Computed values

Crystal, Symmetry, System, Method, Remark, Result
coherent epitaxial Cu film on Al(100), -, 3 ML coverage, r²SCAN+rVV10, -, "work function Φ 4.48 eV; d_min(first layer–Al_sub) 2.53 Å; top-layer spin magnetic moment per atom (Hirshfeld, absolute value) 0.00 μ_B; d-band center of the topmost atomic layer (E_F = 0) -2.31 eV"
CH₃C overlayer on Ru(101̄5), -, lateral cell area: 1.35 nm², rev-vdW-DF2, -, surface work function at 10.3 adsorbates/nm² 3.32 eV; average Bader charge per adsorbate at a coverage of 10.3 nm⁻² -0.43 e; surface work function at 11.1 adsorbates/nm² 3.22 eV; average Bader charge per adsorbate at a coverage of 11.1 nm⁻² -0.44 e; surface work function at 11.8 adsorbates/nm² 3.11 eV; average Bader charge per adsorbate at a coverage of 11.8 nm⁻² -0.44 e
Pd₂Si (palladium silicide), P6̄2m, "freestanding 1.12 nm (101̄0) film, 14-atomic-layer slab, Pd-terminated on both sides, unrelaxed spacing of 0.34 Å to the subsurface Si layer", PBEsol on rescaled r²SCAN geometries, this method missed its lab check on elements' work functions, work function 4.81 eV
pseudomorphic Fe overlayer on clean TiN(100), -, coverage of 1 monolayer, r²SCAN+rVV10, -, "work function Φ 4.09 eV; d_min(first layer–N_sub) 1.95 Å; mean Bader charge per first-layer atom 0.06 e; top-layer spin magnetic moment per atom (Hirshfeld, absolute value) 3.32 μ_B; d-band center of the topmost atomic layer (E_F = 0) -1.48 eV"
Os (osmium), P6₃/mmc, "freestanding 4.97 nm (0001) film, number of atomic layers N = 23", RPBE on rescaled r²SCAN geometries, this method missed its lab check on elements' work functions, work function 5.15 eV
W adatom on free-standing graphene with a divacancy having 4 edge C atoms substituted by O, -, "adsorption site, 70-atom periodic sheet", r²SCAN+rVV10, -, Φ (atom side) 3.96 eV
Ni adatom layer on Ni/Si-terminated NiSi(111), -, lateral cell area: 1.16 nm², rev-vdW-DF2, -, surface work function at 7.8 adsorbates/nm² 4.85 eV; average Bader charge per adsorbate at a coverage of 7.8 nm⁻² -0.32 e
clean (100)-oriented TiN surface, -, "inhibitor layer of diethyl disulfide (bound by Et2S2 → 2 C2H5S*), in-plane cell area 1.78 nm², areal density of 0.6 molecules/nm²", r²SCAN+rVV10, -, work function Φ 3.28 eV